Computed values

As<sub>3</sub>Ga<sub>2</sub>In<sub>2</sub>P (Pmm2) was studied in PBE+D3(BJ) (remark: doubtful: the gap is so narrow that the bands may be crossed or inverted), where its computed E<sub>g</sub> equals 0.1 eV. Within SCAN, Al<sub>2</sub>As<sub>3</sub>Ga<sub>2</sub>Sb (Cmm2) is found to have a computed E<sub>g</sub> of 0.6 eV. Within PBE, Li2TaNbO6 (R-3) is found to have a computed E<sub>g</sub> of 2.9 eV. Within revPBE, Al<sub>3</sub>CuIr (P3m1) is found to have a computed E<sub>g</sub> of 0.0 eV. The (010) surface of GeSiN2O (Cm) (7.5 Å film) was studied in HSE06, where its computed E<sub>g</sub> equals 2.9 eV. Within PBE, the (11-20) surface plane of Al<sub>3</sub>AsNP (P3m1) (3.7 Å thick) is found to have a computed E<sub>g</sub> of 1.7 eV. Within PBE, HfWO4 (Pmmm) is found to have a computed E<sub>g</sub> of 0.0 eV. Within HSE06@PBE, BiSb<sub>3</sub>Se<sub>2</sub>Te<sub>4</sub> (Pm) (remark: doubtful: the step to a band edge, which was taken from another method's bands, may not hold here) is found to have a computed E<sub>g</sub> of 0.0 eV.